First-principles data

Al2PAs in R3m (+2.4% biaxial strain in the (0001) plane) was studied in DFT-PBE (remark: without LO-TO splitting), where its ω_max(Γ) equals 404 cm^-1.
ScInSi2O7 in C2 was studied in SevenNet-0 (machine-learned potential) (remark: without LO-TO splitting), where its ω_max(Γ) equals 1106 cm^-1.
titanium dioxide in P6222 was studied in DFT-PBEsol (remark: without LO-TO splitting), where its ω_max(Γ) equals 975 cm^-1. In experiments on TiO2 (rutile, P42/mnm), the highest zone-centre phonon is 826 cm⁻¹ (B2g, highest Raman-active mode).
Within PBE+D4, HgBa in Pm-3m (+2% biaxial strain parallel to (001), zero out-of-plane strain) (remark: without LO-TO splitting) is found to have an ω_max(Γ) of 67 cm^-1.
lanthanum yttrium oxide in P3m1 was studied in DFT-PBEsol (remark: without LO-TO splitting), where its ω_max(Γ) equals 492 cm^-1.
CuAgCl2 in P3m1 (biaxial ε_∥ = +2.4%, (0001) plane) was studied in GFN1-xTB (tight binding) (remark: without LO-TO splitting), where its ω_max(Γ) equals 253 cm^-1.
Within MACE-MPA-0 (machine-learned potential), Ga2Hg2Mn in Fmmm (remark: not the ground state; without LO-TO splitting) is found to have an ω_max(Γ) of 272 cm^-1.
SnFCl in P4/nmm was studied in DFT-r2SCAN (remark: without LO-TO splitting), where its ω_max(Γ) equals 290 cm^-1.